[PBEsol on r2SCAN+rVV10 geometries] rutile TiO₂ with 3 Ti replaced by Ce in a supercell of 8 formula units, single SQS, zero stress, space group C2, ideal rutile axes with a ≤ b (remark: not checked against measurements): mean Z*aa(Ti) = 5.13 e, ⟨Z*bb⟩ of Ti = 5.13 e, site-averaged BEC of Ti along c = 6.89 e, mean Z*aa(Ce) = 5.44 e, ⟨Z*bb⟩ of Ce = 5.44 e, site-averaged BEC of Ce along c = 6.75 e
[PBEsol on r2SCAN+rVV10 geometries] TiO₂ in the rutile structure, (100) film strained 50% of the way to the lattice of SnO2, space group Pnn2, the ideal rutile cell's axes (remark: not checked against measurements): mean Z*aa(Ti) = 5.99 e, ⟨Z*bb⟩ of Ti = 6.41 e, site-averaged BEC of Ti along c = 6.73 e, mean Z*aa(O) = -3.00 e, ⟨Z*bb⟩ of O = -3.21 e, site-averaged BEC of O along c = -3.37 e
[PBEsol on r2SCAN+rVV10 geometries] SrTiO₃ in the perovskite structure with 1 La and 1 Al substituting for Sr and Ti, respectively, per 4 f.u., lowest arrangement found, (111) film clamped to the lattice of SrRuO3, space group P1, pseudocubic axes a ≤ b ≤ c (remark: not checked against measurements; for one orientation of the dopants): mean Z*aa(Ti) = 6.35 e, ⟨Z*bb⟩ of Ti = 6.58 e, site-averaged BEC of Ti along c = 6.46 e, mean Z*aa(Al) = 3.94 e, ⟨Z*bb⟩ of Al = 3.87 e, site-averaged BEC of Al along c = 3.99 e
[PBEsol on r2SCAN+rVV10 geometries] TiO₂ in the rutile structure, (101) film at 0% biaxial strain, space group P42/mnm, the ideal rutile cell's axes (remark: not checked against measurements): mean Z*aa(Ti) = 6.28 e, ⟨Z*bb⟩ of Ti = 6.29 e, site-averaged BEC of Ti along c = 7.65 e, mean Z*aa(O) = -3.14 e, ⟨Z*bb⟩ of O = -3.14 e, site-averaged BEC of O along c = -3.83 e
[PBEsol on r2SCAN+rVV10 geometries] TiO₂ in the anatase structure with Ti-site substitution of 1 Hf per 8 f.u., (101) film at +2% biaxial strain, space group P1, the ideal anatase cell's axes (remark: not checked against measurements): mean Z*aa(Ti) = 6.60 e, ⟨Z*bb⟩ of Ti = 6.15 e, site-averaged BEC of Ti along c = 5.52 e, mean Z*aa(Hf) = 5.91 e, ⟨Z*bb⟩ of Hf = 5.65 e, site-averaged BEC of Hf along c = 5.75 e
[PBEsol on r2SCAN+rVV10 geometries] anatase TiO₂ co-doped with 2 In substituting for Ti and 2 interstitial Li per 8 formula units, most favorable arrangement found, P1 symmetry, no external stress, a ≤ b in the ideal anatase frame (remark: not checked against measurements): mean Z*aa(Ti) = 5.69 e, ⟨Z*bb⟩ of Ti = 5.52 e, site-averaged BEC of Ti along c = 5.13 e, mean Z*aa(In) = 3.96 e, ⟨Z*bb⟩ of In = 3.70 e, site-averaged BEC of In along c = 3.74 e
[PBEsol on r2SCAN+rVV10 geometries] anatase polymorph of TiO₂ with 1 O-site vacancy and substitution of 1 Ti by Ca per 12 formula units, lowest-energy ordering found, mechanically free, monoclinic Cm, ideal anatase axes chosen so that a ≤ b (remark: not checked against measurements): mean Z*aa(Ti) = 5.84 e, ⟨Z*bb⟩ of Ti = 6.16 e, site-averaged BEC of Ti along c = 5.54 e, mean Z*aa(Ca) = 2.20 e, ⟨Z*bb⟩ of Ca = 2.91 e, site-averaged BEC of Ca along c = 2.58 e
[PBEsol on r2SCAN+rVV10 geometries] anatase polymorph of TiO₂ with 1 O-site vacancy and substitution of 2 Ti by Sc per 12 formula units, most favorable arrangement found, P1 symmetry, no external stress, a ≤ b in the ideal anatase frame (remark: not checked against measurements): mean Z*aa(Ti) = 6.13 e, ⟨Z*bb⟩ of Ti = 5.38 e, site-averaged BEC of Ti along c = 5.36 e, mean Z*aa(Sc) = 4.46 e, ⟨Z*bb⟩ of Sc = 4.24 e, site-averaged BEC of Sc along c = 4.23 e
[PBEsol on r2SCAN+rVV10 geometries] rutile TiO2, (110) film strained 50% of the way to the lattice of RuO2, space group Cmm2, the ideal rutile cell's axes a ≤ b (remark: not checked against measurements): mean Z*aa(Ti) = 6.43 e, ⟨Z*bb⟩ of Ti = 6.43 e, site-averaged BEC of Ti along c = 7.43 e, mean Z*aa(O) = -3.22 e, ⟨Z*bb⟩ of O = -3.22 e, site-averaged BEC of O along c = -3.71 e
[PBEsol on r2SCAN+rVV10 geometries] rutile cell of 8 TiO₂ formula units with substitution of 1 Mg for Ti and 2 F for O, most stable configuration found, fully relaxed, C2/m symmetry, ideal rutile axes, a ≤ b (remark: not checked against measurements): mean Z*aa(Ti) = 5.58 e, ⟨Z*bb⟩ of Ti = 5.58 e, site-averaged BEC of Ti along c = 6.95 e, mean Z*aa(Mg) = 2.46 e, ⟨Z*bb⟩ of Mg = 2.46 e, site-averaged BEC of Mg along c = 2.57 e
[PBEsol on r2SCAN+rVV10 geometries] TiO₂/SiO₂ superlattice (rutile phase, (001) stacking), 2/1 cation-plane stacking, stress-free, P21/c symmetry, parent rutile axes (a ≤ b) (remark: not checked against measurements): mean Z*aa(Ti) = 5.76 e, ⟨Z*bb⟩ of Ti = 5.78 e, site-averaged BEC of Ti along c = 6.93 e, mean Z*aa(Si) = 4.59 e, ⟨Z*bb⟩ of Si = 4.59 e, site-averaged BEC of Si along c = 4.92 e
[PBEsol on r2SCAN+rVV10 geometries] perovskite-type SrTiO₃ in which barium replaces 3 of the strontium atoms in 4 formula units, lowest arrangement found, (111) film at -2% biaxial strain, space group Pm, pseudocubic axes a ≤ b ≤ c (remark: not checked against measurements; for one orientation of the dopants): mean Z*aa(Ti) = 6.80 e, ⟨Z*bb⟩ of Ti = 6.75 e, site-averaged BEC of Ti along c = 6.75 e, mean Z*aa(O) = -3.18 e, ⟨Z*bb⟩ of O = -3.17 e, site-averaged BEC of O along c = -3.17 e
[PBEsol on r2SCAN+rVV10 geometries] anatase cell of 8 TiO₂ units with 2 of its O sites occupied by N and 1 left vacant, lowest-energy configuration in the search, zero-stress geometry, symmetry C2/m, a ≤ b along the parent anatase axes (remark: not checked against measurements): mean Z*aa(Ti) = 6.03 e, ⟨Z*bb⟩ of Ti = 5.40 e, site-averaged BEC of Ti along c = 5.62 e, mean Z*aa(O) = -3.58 e, ⟨Z*bb⟩ of O = -2.47 e, site-averaged BEC of O along c = -2.94 e
[PBEsol on r2SCAN+rVV10 geometries] perovskite SrTiO3 with 4 Ca for Sr in 8 formula units, one quasi-random cell, (001) film at -3% biaxial strain, space group P42mc, pseudocubic axes a ≤ b (remark: not checked against measurements; for one orientation of the dopants): mean Z*aa(Ti) = 6.53 e, ⟨Z*bb⟩ of Ti = 6.53 e, site-averaged BEC of Ti along c = 4.74 e, mean Z*aa(O) = -3.01 e, ⟨Z*bb⟩ of O = -3.01 e, site-averaged BEC of O along c = -2.48 e
[PBEsol on r2SCAN+rVV10 geometries] Ruddlesden-Popper Sr3Ti2O7 with 1 Ba for Sr in 2 formula units, stress-free, space group Cmmm, the ideal Ruddlesden-Popper cell's axes a ≤ b (remark: not checked against measurements): mean Z*aa(Ti) = 7.07 e, ⟨Z*bb⟩ of Ti = 7.07 e, site-averaged BEC of Ti along c = 5.78 e, mean Z*aa(O) = -3.08 e, ⟨Z*bb⟩ of O = -3.08 e, site-averaged BEC of O along c = -2.82 e
[PBEsol on r2SCAN+rVV10 geometries] perovskite-type SrTiO₃ in which hafnium replaces 1 of the titanium atoms in 4 formula units, P4 film in (001) orientation, strained -1% along both in-plane directions, a ≤ b in the pseudocubic basis (remark: not checked against measurements; functionals give different space groups; for one orientation of the dopants): mean Z*aa(Ti) = 6.88 e, ⟨Z*bb⟩ of Ti = 6.88 e, site-averaged BEC of Ti along c = 6.16 e, mean Z*aa(O) = -3.08 e, ⟨Z*bb⟩ of O = -3.08 e, site-averaged BEC of O along c = -2.95 e